First-principles data

Q: What does DFT-r2SCAN give for Os migration by the interstitial mechanism in Ta2AlC (space group P63/mmc)?
A: The Os magnetic moment at the saddle point is 0 Bohr magnetons, the defect relaxation volume in the saddle-point configuration is 14.2 Å^3, the shortest Os–Al separation in the transition-state geometry is 2.33 Å and the shortest Os–Ta separation in the transition-state geometry is 2.55 Å.